Calculated properties

crystal & space group & theory & result \\
\hline
LiBa2GaSe4 & P21/m & HSE06 & computed minimum direct band gap 2.82 eV; computed Eg (with SOC) 2.55 eV \\
Ca2PdAu3Zn4 & P-4m2 & r²SCAN & Ca 3d partial density of states at the Fermi level per eV per Ca atom 0.46; Pd 4d partial density of states at the Fermi level per eV per Pd atom 0.22; Au 5d partial density of states at the Fermi level per eV per Au atom 0.064; Zn 3d partial density of states at the Fermi level per eV per Zn atom 0.006 \\
Cs3NpSe4 & Cmmm & r2SCAN+rVV10 & computed E_gap 0.62 eV \\
Sc3Se2S & Immm & r²SCAN & modulus of rigidity 49.6 GPa; Young's modulus E 126 GPa; ν 0.27; density 4.60 g/cm3; bulk modulus under hydrostatic loading 89.6 GPa; A^U 0.99 \\
Zr2IrSi2 & Immm & r²SCAN & mean imaginary dielectric constant ε₂ due to interband transitions at wavelengths of 800 to 2500 nm 34 \\
Ti2Ni2CuAl5 & P4/mbm & r²SCAN & worst-axis resistivity scaling figure of merit ρ0 × λ 25.8 ×10⁻¹⁶ Ω m² \\
CdInSnBr5 & C2/c & r2SCAN+rVV10 & distance between the nearest cadmium and bromine atoms 2.61 Å; distance between the nearest tin and bromine atoms 2.88 Å; distance between the nearest indium and bromine atoms 3.09 Å \\
Sc2Ni2In & Cmmm & r²SCAN & V/N 17.4 Å³ per atom \\
Y4TeSe3 & Pm-3m & r2SCAN+rVV10 & distance between the nearest yttrium and selenium atoms 2.93 Å; distance between the nearest yttrium and tellurium atoms 2.93 Å \\
Mg2Rh3Sn2 & R-3m & r²SCAN & average Bader volume of Mg 6.5 Å^3; average Bader volume of Rh 23.7 Å^3; average Bader volume of Sn 19.6 Å^3 \\
Sr3Au2Ga9 & Immm & r²SCAN & hyperbolic spectral bandwidth Δ(ħω) 0.00 eV; mean imaginary dielectric constant ε₂ due to interband transitions at wavelengths of 800 to 2500 nm 48 \\
C14H40N12O12Pt2 & P-1 & r2SCAN+rVV10 & average Bader volume of Pt 22.4 Å^3; average Bader volume of C 7.7 Å^3; average Bader volume of O 16.2 Å^3; average Bader volume of N 9.1 Å^3; average Bader volume of H 5.0 Å^3 \\
Hf2V3Ga & R-3m & r²SCAN & magnetization 0.16 T; electron spin polarisation at εF 1 % \\
In2Mo2O7(SeO3)2·H2O & C2/c & r²SCAN & density-of-states mass of conduction electrons 4.9 m₀; effective density of states in the conduction band at room temperature 2.7e+20 per cm³; energy separation between the two lowest conduction bands 0.00 eV; hole effective mass mh* 8.4 m₀; hole density-of-states effective mass 11 m₀; VB effective density of states at room temperature 9.1e+20 per cm³ \\
La4BiAs2 & Cmcm & r2SCAN+rVV10 & plasma energy 2.21 eV; RMS Fermi velocity 3.15 ×10⁵ m/s; bulk resistivity × electron mean free path 33.1 ×10⁻¹⁶ Ω m²; minimum unscreened plasma frequency 1.12 eV; ħω_p (max) 2.81 eV; ρλ product along the best axis 21.0 ×10⁻¹⁶ Ω m² \\
BaCu4F12 & Im-3m & r²SCAN & interband imaginary permittivity ε″ at 0.5 eV 0.64; interband imaginary permittivity ε″ at 0.75 eV 0.31; interband imaginary permittivity ε″ at 1 eV 0.19; interband imaginary permittivity ε″ at 1.25 eV 1.3; interband imaginary permittivity ε″ at 1.5 eV 4.7; interband imaginary permittivity ε″ at 2 eV 2.3 \\
BaZr(BO3)2 & R-3 & HSE06 & computed E_gap 6.06 eV \\
C7H6CuN5 & P2_1 & HSE06 & computed minimum direct band gap 3.21 eV; computed Eg (with SOC) 3.17 eV \\
Hf3InC2 & P6_3/mmc & r²SCAN & average net Bader charge per Hf atom 1.78 e; average net Bader charge per In atom -0.94 e; average net Bader charge per C atom -2.20 e \\
Mg2B & R-3m & r²SCAN & worst-axis resistivity scaling figure of merit ρ0 × λ 16.5 ×10⁻¹⁶ Ω m² \\
Y8Ge3BiTe4 & R-3m & r2SCAN+rVV10 & Y 4d orbital occupancy per atom 2.0; Ge 4s orbital occupancy per atom 1.4; germanium 4s band centre (filled states only, Fermi level at zero) -8.19 eV; Ge 4p orbital occupancy per atom 3.3; germanium 4p band centre (filled states only, Fermi level at zero) -1.75 eV; Bi 6s orbital occupancy per atom 1.5 \\
Mg4HfPd5 & P4/mmm & r²SCAN & distance between the nearest magnesium and palladium atoms 2.74 Å; distance between the nearest hafnium and palladium atoms 2.80 Å \\
Sr2CdTeO6 & P2_1/c & r²SCAN & elastic modulus c11 196 GPa; elastic modulus c12 98.6 GPa; elastic modulus c13 99.9 GPa; elastic modulus c22 182 GPa; elastic modulus c23 92.4 GPa; elastic modulus c33 200 GPa \\
LaRh5Sn2 & Immm & r²SCAN & V/N 18.8 Å³ per atom \\
Li2Cr(AsO4)(CO3) & P2_1/m & r2SCAN+U & density-of-states mass of conduction electrons 2.5 m₀; effective density of states in the conduction band at room temperature 9.8e+19 per cm³; separation between the lowest conduction band and the next one of the same spin 0.07 eV; hole effective mass mh* 6.4 m₀; hole density-of-states effective mass 10 m₀; VB effective density of states at room temperature 8.1e+20 per cm³ \\
CuV2F12 & P-1 & r2SCAN+U+rVV10 & Cu-site Vzz -25.5 ×10²¹ V/m²; electric field gradient asymmetry η at the copper nucleus 0.24; size of the Cu NMR quadrupolar coupling CQ 135 MHz; highest Cu NQR frequency 68.4 MHz; V-site Vzz -3.39 ×10²¹ V/m²; electric field gradient asymmetry η at the vanadium nucleus 0.32 \\
Ti4Mn3Rh & Pmmm & r²SCAN & Ti 3d partial density of states at the Fermi level per eV per Ti atom 0.37; Mn 3d partial density of states at the Fermi level per eV per Mn atom 0.78; Rh 4d partial density of states at the Fermi level per eV per Rh atom 0.18 \\
NaOH·H2O & Pbca & r2SCAN+rVV10 & electron effective mass along the a axis 0.49 m₀; effective mass of electrons along the crystallographic c axis 0.49 m₀; effective electron mass in the b direction 0.53 m₀ \\
NiNb2O6 & P4_2/mnm & r2SCAN+U & conduction-band effective mass 2.10 m₀ \\
YMn10Fe2 & C222_1 & r²SCAN & V/N 15.1 Å³ per atom \\
BaAgAu4In2 & R-3m & r²SCAN & interband imaginary permittivity ε″ at 3 eV 7.7; interband imaginary permittivity ε″ at 5 eV 4.4 \\
NaMnPuBr6 & P-31c & HSE06 & computed E_gap 3.36 eV \\